With PBEsol, we obtain for Au at an interstitial site in Si-I (lowest-energy structure on the migration pathway) (remark: the same calculation in r2SCAN missed its lab check) a relaxation volume (charge +1, Fermi level at the valence band top) of 17.9 Å³ and a relaxation volume (charge +1, Fermi level at the conduction band bottom) of 14.9 Å³.
With DD-r²SCAN, we obtain for a H–C defect pair (H(i)–C(O)) in monoclinic HfO2 [No. 14] (global-minimum configuration found for each charge state) (remark: not checked against measurements) a relaxation volume (charge +1, Fermi level at the valence band top) of 1.9 Å³, a relaxation volume (charge +1, Fermi level at the conduction band bottom) of 3.1 Å³, a slope of the formation energy with tensile biaxial strain in the (001) plane (charge +1, Fermi level at the valence band top) of -113 meV/% and a slope of the formation energy with tensile strain under uniaxial stress along [100] (charge +1, Fermi level at the valence band top) of -4 meV/%.